First-principles data

| Crystal | System | Theory | Remark | Result |
|---|---|---|---|---|
| clean wurtzite ZnO(10-10) surface | ligand transfer O* + MoF6 → O-MoF5* + F*, which hands F to a top Zn atom (originally bonded to 3 O), simulation cell with a 1.34 nm² cross-section parallel to the surface | r2SCAN+rVV10 | the saddle may be that of another motion | transition-state Bader charge of the reacting Zn atom 1.34 e; transition-state Bader charge of the reacting O atom -1.03 e; transition-state Bader charge of the reacting Mo atom 3.08 e; transition-state Bader charge of the reacting F atom -0.76 e |
| bare amorphous InGaZnO4 | reaction H2O → OH* + H* (dissociative adsorption), 1.16 nm² cell | r2SCAN+rVV10 | one patch of a glass that a learned potential made; charges from the smooth valence density | transition-state Bader charge of the reacting zinc atom 1.31 e; transition-state Bader charge of the reacting hydrogen atom 0.64 e |